Zr4C2NO [P-1] by BEEF-vdW (remark: doubtful: it includes the strain energy of another functional's geometry) => E_f -1.6 eV per atom